Within LAK on r2SCAN geometries, an O atom (bonded to 3 Ga; 3.08 Å from the defect) at an O vacancy (charge 0; the missing O was bonded to 3 Ga; nearest metals Ga at 1.4 Å, Ga at 1.7 Å, Ga at 2.1 Å, Ga at 3.1 Å and Ga at 3.6 Å) in a-InGaO (In:Ga = 1:5) (remark: such values missed their lab check; a learned potential made the glass) is found to have an oxygen-17 quadrupolar coupling C_Q of 5.36 MHz.

a 4-atom indium cluster on the bare (110) surface of rutile TiO₂ (lowest-energy geometry found, no chemical reaction with the support) was studied in r2SCAN+rVV10 (remark: this method missed its lab check; a larger cell may hold a lower, longer shape; depends on the slab's thickness), where its binding energy per atom relative to isolated adatoms (positive = bound) equals -0.32 eV, its energy to remove one atom from the cluster as an isolated adatom equals -0.53 eV, its per-atom atomization energy of the supported cluster, to free atoms and the bare surface equals 2.40 eV and its energy required to break up into separate 2- and 2-atom clusters on the surface equals -0.57 eV.

Within r2SCAN+rVV10 on rescaled PBEsol geometries, a (775) slab of nickel (Ni) (Fm3̄m) (non-reconstructed, misoriented from the (111) plane) (remark: not checked against measurements) is found to have a surface formation energy of 2.60 J m-2. Measurements on Ni (Fm-3m) find a mean surface energy of 1.9 J/m² (solid-vapour, near melting point).

The reaction Sc* + F* + H2O(g) → Sc(OH)* + HF(g) at a top Sc atom (originally bonded to 5 F) on ScF₃(100) slab at its fivefold-coordinated site (1.62 nm² slab cell) was studied in HSE06-D3(BJ)//r2SCAN+rVV10 (remark: not checked against measurements; includes a rearrangement of the surface), where its energy change on ligand uptake equals 0.53 eV.

Within HSE06, N on the O site (N_O) in rhombohedral lanthanum aluminate (R3̄c) (spin-polarized, total moment 0 μB at charge state +3 and 1 μB at charge state +2, not the lowest-energy structure but a metastable one at charge state +3) (remark: a lower electronic state was found; one charge is never the lowest (negative U); the carrier changes its orbital on the way; one vibration describes it poorly; such barriers missed their lab check, and real ones can be far lower) is found to have a classical thermal barrier for hole capture from the 1D configuration-coordinate model, starting charge state +2 of 0.37 eV.

substitutional Ta at the W site in a freestanding 2H-WS₂ monolayer under a compressive biaxial strain of 2% was studied in rev-vdW-DF2, where its favoured charge state q for EF in the middle of the gap equals -1 e.

A complex of Hf on the Al site and Zr on the Al site (Hf_Al–Zr_Al) in 2H-aluminum nitride (charge 0, spin 1, about Cs symmetry, nucleus: N with 2 Al at 1.82 Å, 1 Hf at 2.10 Å and 1 Zr at 2.11 Å, 2.11 Å from the atom with the most spin) was studied in HSE06 (remark: the ground state is unsure), where its smallest-magnitude principal value of the ¹⁴N hyperfine tensor equals -0.60 MHz, its ¹⁴N HFC principal value Aii (second largest in magnitude) equals -1.15 MHz, its ¹⁴N hyperfine A-tensor eigenvalue with the largest absolute value equals -4.28 MHz and its core-polarization correction to the ¹⁴N Fermi-contact hyperfine coupling equals -0.75 MHz.

Within DD-r2SCAN, a complex of B on the Ga site and a Ga-on-As antisite defect (B_Ga–Ga_As) in ZB gallium arsenide (ground-state structure at each charge state q) is found to have a minimum principal component of the elastic dipole tensor, charge state +1, Fermi level at the valence band maximum (positive for expansion) of -8.9 eV, an intermediate principal value of the elastic dipole tensor (positive = expansive) for charge state +1, Fermi level at the VBM of -7.4 eV and a P1 in the +1 charge state for EF = Ev (elastic dipole principal values ordered P1 ≥ P2 ≥ P3, positive for dilatation of the crystal) of 1.0 eV.

Within r2SCAN, polar Pca2₁ HfO₂ containing Y on 6.25% of cation sites together with compensating O-site vacancies on 1.56% of O sites (epitaxially strained to the (111) plane of the polar phase at -3% biaxial strain, in its own lowest-energy orientation, single Hf₃₀Y₂O₆₃ SQS) (remark: not checked against measurements) is found to have an energy difference from the polar Pca2_1 film, E − E_film(Pca2_1) of -3.5 meV per formula unit.

the gas-phase protolysis Si(CH3)(OCH3)3 + CH3OH → Si(OCH3)4 + CH4 was studied in ωB97X-D3(BJ), where its Si–C bond distance (reacting bond, first reactant) equals 1.85 Å, its BO_Mayer(Si–C) of the reacting bond in reactant 1 equals 1.17, its Hirshfeld atomic charge on silicon in reactant 1 equals 0.51 e, its H–O bond length (reacting bond, second reactant) equals 0.96 Å and its Mayer bond order of the second reactant's reacting hydrogen–oxygen bond equals 0.98.

Within rev-vdW-DF2, the band of the skeletal bend at N bonded to two C and two Ru (mixed with the antisymmetric Ru-N stretch of N bonded to two C and two Ru; the 2nd highest in wavenumber of 3 such; one mode per cell) at the reacting site after the step Ti(NMe2)4 → Ti(NMe2)3* + NMe2* on Ru(0001), with a quarter layer of O in hcp hollows (2×2) (1.0 nm² cell) (remark: such values missed their lab check in r2SCAN+rVV10; the product may have lower forms) is found to have an ω_harm of 432 cm-1.

A complex of Ge on the Al site and Hf on the Al site (Ge_Al–Hf_Al) in corundum (alumina) (ground-state structure at each charge state q) was studied in HSE06 (remark: not checked against measurements), where its relaxation volume ΔV_rel of the 0 charge state equals 19.8 Å^3, its rate of change of formation energy with (001) in-plane biaxial tensile strain at charge 0 equals -551 meV/% and its dE_f/dε (uniaxial stress ∥ [100], tensile ε > 0, q = 0) equals -193 meV/%.